DFT results

According to HISS, an ultrathin sheet of Mo3Ta2S5Se5 (space group Cm, No. 8) (thickness of 2 layers) has a density of states N(E) averaged over approximately E_F ± 0.2 eV of 0.267 states/eV per atom.

According to HSEsol, the (100) surface of SrRuIrSi2 (space group I-4m2) (10.4 Å film) has a density of states N(E) averaged over approximately E_F ± 0.2 eV of 0.380 states/eV per atom.

At the r²SCAN level, Cu3ScY2 (space group P4/mmm, No. 123) shows a density of states N(E) averaged over approximately E_F ± 0.2 eV of 0.588 states/eV per atom.

At the PBEsol level, the Al2Fe2La2C (010) surface (space group C2/m, No. 12) (6.3 Å thick film) shows a density of states N(E) averaged over approximately E_F ± 0.2 eV of 1.060 states/eV per atom.

At the HSE12s level, AlCu3 (space group P6_3/mmc, No. 194) shows a density of states N(E) averaged over approximately E_F ± 0.2 eV of 0.249 states/eV per atom.

According to BEEF-vdW, YScSn (space group P4/nmm) has a density of states N(E) averaged over approximately E_F ± 0.2 eV of 0.975 states/eV per atom.

At the TM level, NiCo4 (space group Immm, No. 71) shows a density of states N(E) averaged over approximately E_F ± 0.2 eV of 1.016 states/eV per atom, a spin polarisation near the Fermi level of -71.99 % and a maximum atom-resolved spin moment of 1.737 μB.

At the BEEF-vdW level, the USi (010) surface (space group Pnma, No. 62) (3.5 Å thick film) shows a density of states N(E) averaged over approximately E_F ± 0.2 eV of 1.262 states/eV per atom, a spin polarisation near the Fermi level of 89.29 % and a maximum atom-resolved spin moment of 2.987 μB.

At the TM level, the Ir3Ge (101) surface (space group I4/mcm, No. 140) (4.4 Å thick film) shows a density of states N(E) averaged over approximately E_F ± 0.2 eV of 1.008 states/eV per atom.

At the vdW-DF3-opt2 level, the MoNb (100) surface (space group P4/nmm, No. 129) (9.0 Å thick film) (remark: doubtful) shows a density of states N(E) averaged over approximately E_F ± 0.2 eV of 0.949 states/eV per atom.

At the r²SCAN level, the PdIr2Fe (11-20) surface (space group R3m, No. 160) (4.0 Å thick film) shows a density of states N(E) averaged over approximately E_F ± 0.2 eV of 0.866 states/eV per atom, a spin polarisation near the Fermi level of -1.35 % and a maximum atom-resolved spin moment of 3.299 μB.

According to LDA, PtTe (space group P4_2/mmc, No. 131) has a density of states N(E) averaged over approximately E_F ± 0.2 eV of 0.158 states/eV per atom and an average Fermi velocity of 4.173 10⁵ m/s.

According to PBEsol, Co2Ir3W (space group C2/m, No. 12) has a density of states N(E) averaged over approximately E_F ± 0.2 eV of 1.136 states/eV per atom, a spin polarisation near the Fermi level of -21.56 %, a VRH shear modulus G of 174.0 GPa, a Young's modulus (Voigt–Reuss–Hill average) of 440.3 GPa, a maximum atom-resolved spin moment of 1.088 μB and a Poisson's ratio (Voigt–Reuss–Hill average) of 0.266.

At the r²SCAN level, AlZnPd2Sr (space group I-4m2, No. 119) shows a density of states N(E) averaged over approximately E_F ± 0.2 eV of 0.409 states/eV per atom.

At the vdW-DF-cx level, the (010) surface of CaIr2B2 (space group Fddd) (6.9 Å film) shows a density of states N(E) averaged over approximately E_F ± 0.2 eV of 0.390 states/eV per atom.

According to PBEsol, ZnPt4Hf2Mg (space group R-3m, No. 166) has a density of states N(E) averaged over approximately E_F ± 0.2 eV of 0.489 states/eV per atom.

At the LDA level, the InBa2 (010) surface (space group Pnma, No. 62) (5.8 Å thick film) shows a density of states N(E) averaged over approximately E_F ± 0.2 eV of 0.951 states/eV per atom.

According to HSE06+D3(BJ), an ultrathin sheet of TaHf2SSe5 (space group Cm, No. 8) (thickness of 2 layers) has a density of states N(E) averaged over approximately E_F ± 0.2 eV of 0.259 states/eV per atom.

According to vdW-DF2, the (10-10) surface of Ni6Zn2Ge (space group P-62m) (11.7 Å film) has a density of states N(E) averaged over approximately E_F ± 0.2 eV of 0.803 states/eV per atom.

According to PBEsol, Ag2Al7 (space group P-31m) (remark: doubtful) has a density of states N(E) averaged over approximately E_F ± 0.2 eV of 0.310 states/eV per atom.

According to vdW-DF2, the AuPd2Pt (11-20) surface (space group C2/m, No. 12) (5.6 Å thick film) has a density of states N(E) averaged over approximately E_F ± 0.2 eV of 1.672 states/eV per atom.

According to r²SCAN, the Ni8ScP2 (001) surface (space group C2/m, No. 12) (13.4 Å thick film) has a density of states N(E) averaged over approximately E_F ± 0.2 eV of 0.653 states/eV per atom.

At the PBEsol level, the Ni4Pd (110) surface (space group I4/m, No. 87) (12.0 Å thick film) shows a density of states N(E) averaged over approximately E_F ± 0.2 eV of 1.679 states/eV per atom, a spin polarisation near the Fermi level of -79.20 % and a maximum atom-resolved spin moment of 0.833 μB.

According to WC, the CrW3V4 (110) surface (space group P4/mmm, No. 123) (6.4 Å thick film) has a density of states N(E) averaged over approximately E_F ± 0.2 eV of 1.143 states/eV per atom.

According to HISS, the Ga2Co (001) surface (space group Cmcm, No. 63) (12.1 Å thick film) has a density of states N(E) averaged over approximately E_F ± 0.2 eV of 0.290 states/eV per atom.

According to LDA, a (0001)-oriented film of Co3Cr (slab thickness of about 8 Å) (remark: doubtful) has a density of states N(E) averaged over approximately E_F ± 0.2 eV of 1.226 states/eV per atom, a spin polarisation near the Fermi level of -49.46 % and a maximum atom-resolved spin moment of 1.493 μB.

According to PBEsol, the Ni2SrSi2 (101) surface (space group I4/mmm, No. 139) (3.7 Å thick film) (remark: doubtful) has a density of states N(E) averaged over approximately E_F ± 0.2 eV of 0.618 states/eV per atom.

At the r²SCAN level, the Al5Mn2Sc (100) surface (space group I4/mmm, No. 139) (7.8 Å thick film) shows a density of states N(E) averaged over approximately E_F ± 0.2 eV of 0.485 states/eV per atom, a spin polarisation near the Fermi level of -16.88 % and a maximum atom-resolved spin moment of 3.965 μB.

At the HSE06 level, Ag3MnS4 (space group I-42m, No. 121) shows a density of states N(E) averaged over approximately E_F ± 0.2 eV of 0.271 states/eV per atom, a spin polarisation near the Fermi level of 98.46 % and a maximum atom-resolved spin moment of 3.154 μB.

According to rev-vdW-DF2, a (110)-oriented film of MoO2 (slab thickness of about 10 Å) has a density of states N(E) averaged over approximately E_F ± 0.2 eV of 0.437 states/eV per atom.

At the r2SCAN+SOC level, the (100) surface of Ag8Sn3 (space group C2/m) (13.6 Å film) shows a density of states N(E) averaged over approximately E_F ± 0.2 eV of 0.291 states/eV per atom.

At the r²SCAN level, La2PdAl6 (space group P-3m1) shows a density of states N(E) averaged over approximately E_F ± 0.2 eV of 0.556 states/eV per atom.